{"compound": "In4Bi3", "space_group": "I-43d", "system": "(111) surface", "method": "r2SCAN+rVV10", "specific surface energy [J m-2]": 0.5}